monoclinic HfO₂ [P2₁/c, #14], defect pair of an oxygen monovacancy and an oxygen monovacancy, at O sites with 4 Hf neighbors (average 2.20 Å) and 3 Hf neighbors (average 2.08 Å), spin moment 1 μB in the +1 charge state and 0 μB in the 0 charge state / DFT (r2SCAN) / generalized coordinate change ΔQ, charge states +1/0 2.90 amu^½ Å / largest single-atom relaxation between charge states +1 and 0 0.14 angstrom
Ta2C [P-3m1], Li migration by the vacancy mechanism, on Ta's site, paired with a vacancy of Ta / DFT (r2SCAN) / Li magnetic moment in the lowest-energy configuration 0 μB / relaxation volume Ω_rel of the lowest-energy state -2.4 Å3 / minimum Li-C distance in the ground state 2.15 angstrom
bixbyite In2O3 [Ia-3], Zr on In's site next to a vacancy of In, charge -1, spin 1/2, on the In site with 6 O at a mean 2.18 Å and the In site with 6 O at a mean 2.19 Å, about C1 symmetry, nucleus: In with 6 O at 2.10 to 2.27 Å, 2.22 Å from the atom with the most spin / hybrid DFT (HSE06) (remark: this charge is never the stable one; the isotropic part lacks core polarization) / isotropic hyperfine coupling constant a_iso for ¹¹⁵In -72.2 MHz / ¹¹⁵In dipolar hyperfine coupling T (A∥ = A_iso + 2T) -2.58 MHz
amorphous indium zinc oxide with an atomic In:Zn ratio of 1:5, O atom (bonded to 1 In and 3 Zn; 3.60 Å from the defect) at interstitial H (charge +1; as a hydroxyl; nearest metals Zn at 2.2 Å, Zn at 2.4 Å, Zn at 2.4 Å, Zn at 2.7 Å and In at 2.7 Å) / LAK on r²SCAN geometries (remark: such values missed their lab check; a learned potential made the glass; includes a lasting rearrangement of the glass; the sign means little, as η is near 1) / electric quadrupole coupling constant C_Q of the O-17 nucleus 2.19 MHz
cubic BN (F-43m) doped with Ge on 1.56% of the N sites (1.3×10²¹ cm⁻³), neutral dopant in a 3m configuration, repeated periodically, cell clamped at the dopant-free r2SCAN lattice, SO coupling ignored / HSE06 on r²SCAN geometries (remark: not checked against measurements; another form is close in energy, and other methods may prefer it) / computed mean position of the lowest impurity band in the majority spin channel within the gap above E_VBM 1.44 eV / computed bottom of the lowest majority-spin dopant-induced band in the gap, with respect to the VBM 1.26 eV / computed upper edge of the lowest impurity band for majority spin in the forbidden gap relative to the valence-band top 1.85 eV / electron filling of the lowest-lying majority-spin impurity band within the bandgap 100 % / Ge weight of the lowest majority-spin impurity band in the band gap 34 % / fraction on the neighbours of Ge of the lowest majority-spin impurity band in the gap 29 %
amorphous indium zinc oxide with an atomic In:Zn ratio of 1:3, O atom (bonded to 4 Zn; 3.01 Å from the defect) at an O vacancy holding one H (charge +1; as H on metal; the missing O was bonded to 1 In and 3 Zn; nearest metals Zn at 1.8 Å, In at 2.1 Å, Zn at 2.5 Å, Zn at 2.6 Å and Zn at 2.9 Å) / DFT (r2SCAN) (remark: such values missed their lab check; a learned potential made the glass) / electric quadrupole coupling constant C_Q of the O-17 nucleus -1.79 MHz / ηQ 0.89
β-Si₃N₄ [P6₃/m, #176], defect pair of carbon replacing silicon and titanium replacing silicon, energetically preferred configuration in each charge state / DFT (r2SCAN) (remark: its two charges lie on unlike sites or axes; not checked against measurements) / (0/-) thermodynamic transition level above the valence band edge 2.89 eV / pressure coefficient of the energy separation from the VBM up to the (0/-1) level 43 meV/GPa / linear pressure coefficient of E_CBM − ε(0/-1) -29 meV/GPa
clean Ru(0001), one impact of a neutral 5 eV H atom, impacting along the normal, in-plane distances 0.77 Å from the uppermost Ru and 1.30 Å from an Ru 2.0 Å below the top, at 0 K, when the force on the projectile peaks / RPBE on r²SCAN geometries (remark: not checked against measurements; one trajectory, not a mean; leaves out the loss to the electrons, which may be larger) / potential energy V (zero for the slab at rest with the projectile far away) 2.41 eV
magnesium and molybdenum co-doped GaN, rocksalt phase, at 25% and 8.33% of the cation sites, respectively, fully relaxed Ga₃₂Mg₁₂Mo₄N₄₈ supercell, one special quasi-random structure / HSE06 on r²SCAN+rVV10 geometries (remark: not checked against measurements) / VBM relative to wurtzite, aligned at the anions -0.60 eV / ΔCBM vs. wurtzite, anion alignment 0.29 eV
Re [P63/mmc], Os migration by the vacancy mechanism, on Re's site, paired with a vacancy of Re / optB86b-vdW on r²SCAN geometries (remark: not checked against measurements) / activation energy for migration in three dimensions 2.20 eV / maximum saddle-point energy of the dopant-moving jumps, with the lowest dopant–vacancy pair as zero 2.20 eV / binding energy of the solute–vacancy pair (positive values mean binding) 0.03 eV
GaN (space group P63mc) doped with 2.7×10²¹ cm⁻³ F (6.25% of the N sublattice), dopants neutral and periodically arranged, cell fixed at undoped r2SCAN, Wyckoff site symmetry m, no SOC / HSE06 on r²SCAN geometries (remark: not checked against measurements; another form is close in energy, and other methods may prefer it; the conduction band edge is ill-defined) / doping-induced energy shift of the bottom level of the split CB edge manifold -2.608 eV / spectral weight of the lowest level of the split conduction band edge 22 % / shift with doping of the next-to-lowest level of the split conduction band minimum (CBM) 0.533 eV / unfolded spectral weight of the second-lowest component of the split conduction band minimum 68 %
Ge, defect pair of a carbon substitutional and the fluorine interstitial, at the measured lattice, charge +1, Cs symmetry, local vibrational mode: the 2nd highest of 4 / DFT (r2SCAN) / change in harmonic wavenumber when the defect's carbon-12 atom is replaced by carbon-13 -17.4 1/cm